Task: estimate the r2SCAN+U result for Rb2LiMoF6 (space group #225).
Answer: magnetic moment 0.00 μB/atom